Simulation summary

compound	symmetry	system	method	remark	result	observed
PdAl	P213	+2% biaxial strain in the (001) plane, other dimensions held	r²SCAN	without LO-TO splitting	highest-frequency Γ mode without LO–TO splitting 318 cm^-1	-
sodium nickelate	P2₁/c	+4.5% shear strain between [100] and [010]	r²SCAN+rVV10	-	magnetic moment 0.25 Bohr magnetons per atom	-
magnesium selenide	P4₂/mnm	-	DSH	-	calculated smallest direct gap 4.572 eV	MgSe (zinc blende, F-43m): band gap = 4.05 eV (300 K)
NaLiCoSnO4	P2/m	-	HSE	-	frequency of the highest optical mode at Γ in the computed cell 576.2 cm^-1; largest on-site spin moment 2.683 μB	-
tin silicide (SnSi₇)	R3m	-3% biaxial strain in the (0001) plane	GFN1-xTB (tight binding)	-	elastic strain energy 20.26 meV atom⁻¹; average in-plane normal stress (+ tensile, − compressive) -4.701 GPa	-
barium molybdenum oxide (BaMo₂O₄)	Imma	-	HSE	doubtful	hole effective mass m_h* harmonically averaged over directions 1.847 mₑ	-
rubidium cesium mercury arsenide (RbCsHg₂As₂)	P-3m1	-	SevenNet-l3i5 (machine-learned potential)	-	frequency of the lowest Γ-point optical mode (negative values denote imaginary frequencies) 23.60 cm^-1	-
Mg₃ZnO₂S₂	Pmm2	-	HSE	-	calculated band-gap energy 2.90 eV	-
PbSnSSe	R-3m	-	GGA-PBEsol	-	frequency of the lowest Γ-point optical mode (negative values denote imaginary frequencies) 39.83 cm^-1	-
Ni-Au compound Ni₅Au	P4/mmm	-	BEEF-vdW	-	bulk modulus K 162 GPa	-
chromium nitride (Cr₃N₂)	R-3m	-	r²SCAN	-	cell volume per atom 9.8 Å3/atom	-
strontium zinc oxide	R-3m	at 12 GPa	GGA-PBEsol	without LO-TO splitting	highest-frequency Γ mode without LO–TO splitting 833 cm^-1	-